Calculated properties

According to r2SCAN+rVV10//rev-vdW-DF2, Al(CH3CH(CH2)CH3)2(iPr-amd) adsorbed on Al-terminated NiAl(100) (iPr-amd: N,N'-diisopropylacetamidinate) (remark: the same calculation in rev-vdW-DF2 missed its lab check) has an adsorption energy (negative if bound) of -2.28 eV and a formation energy (against Al(s), CH4(g), NH3(g) and H2(g)) of 9.73 eV.

According to rev-vdW-DF2, the bond-breaking step CH3CH2OH* → CH3CHOH* + hydrogen adatom on iridium (111) with a preadsorbed PF3 density of 2.9 nm⁻² (1.03 nm² surface supercell) (remark: this method missed its lab check on clean surfaces' barriers; any barrier to entering the layer is left out) has an energy of the transition state relative to the gas-phase reactant of -0.16 eV.

According to HSE06, P on Si's site next to a vacancy of Si in 3C-SiC in F-43m (3C polytype, charge -1, spin 1, about Cs symmetry, nucleus: Si with 4 C at 1.82 to 1.91 Å, 1.82 Å from the atom with the most spin, mean of 2 alike) (remark: the isotropic part lacks core polarization) has an isotropic ²⁹Si hyperfine coupling a of 13.2 MHz and an axial ²⁹Si hyperfine coupling b (A∥ = a + 2b) of 0.13 MHz.

At the r2SCAN+rVV10 level, a metal-ferroelectric-metal stack of (111)-oriented Pca2_1 Hf0.5Zr0.5O2 and Pt(111) electrodes at zero bias (6 cation planes thick, ordered alloy, fcc Pt strained to fit the film, abrupt single-domain model, polarization counted from cubic fluorite, with W in place of all the outermost cations and 1 O added for each outermost cation at its top interface, polarized away from the top interface, at the interface that the polarization points away from) (remark: not checked against measurements; an electrode reconstructed; the film became distorted at an interface; the film reconstructed here) shows a distance from the film's outermost cations to the electrode's first plane of 3.70 Å, a buckling of the electrode's first plane of 0.12 Å, a Bader charge of the nearer half of the electrode of 2.59 e/nm², a mean Bader charge of the film's outermost O of -0.90 e and a greatest height of the film's O beyond its outermost cations of 1.74 Å.

According to HSE06 ΔSCF on r2SCAN+rVV10 geometries, an F atom (in ClF2; bonded to Cl; F-Cl 1.64 Å) of reacted ClF3 (split into ClF2 (on O) and F (on Ti)) on clean anatase TiO2(101) surface (θ = 0.86 nm⁻²) (remark: not checked against measurements; other products may be lower; less sure, as electrons probably drifted into a level that the hole pulls down) has a core-level F 1s binding-energy shift (relative to F bonded to Cl in gaseous ClF3, a mean over 3 such atoms) of -0.77 eV.

At the r2SCAN+rVV10 level, the etch step H(g) → H (on the site's own Si), with none of the surface's bonds parted (the first reaction of H• near the Si-Si chain bond of (*Si)(*SiF)2SiF) on F-Si(110) surface with each top Si atom singly terminated (1.25 nm² supercell) (remark: its k-points omit Γ, so the gap may be too wide) shows a highest occupied level of the slab (before the step, relative to vacuum) of -7.01 eV and a lowest unoccupied level of the slab (before the step, relative to vacuum) of -5.02 eV.

According to transition-state theory with Eckart tunneling on CCSD(T)//ωB97X-D3(BJ), gas-phase HBr activation by PtCl2(CO) through oxidative addition to yield PtHBrCl2(CO) (remark: the same calculation in ωB97M-V missed its lab check on rates; overstated, as the saddle lies below the reactants; may be far slower at low pressure; its basis overbinds saddles with such heavy atoms, so the barrier is probably too low) has a log10 of the rate constant in cm³ molecule⁻¹ s⁻¹ (100 °C, high-pressure limit) of -11.7, a log10 of the rate constant in cm³ molecule⁻¹ s⁻¹ (200 °C, high-pressure limit) of -12.0, a log10 of the rate constant in cm³ molecule⁻¹ s⁻¹ (300 °C, high-pressure limit) of -12.2 and a log10 of the rate constant in cm³ molecule⁻¹ s⁻¹ (400 °C, high-pressure limit) of -12.3.

According to RPBE on rescaled r2SCAN geometries, P trapped at a vacancy of Co in CoSi in P213 (P next to 6 Co and 4 Si, one Si atom moved from its own site to a site of Co, including the vacancy's formation, P taken from P2 gas, removed Co referred to the pure element) (remark: not checked against measurements) has a solution energy (without zero-point energy) of 2.89 eV and a solution energy (with zero-point energy from r2SCAN) of 2.93 eV.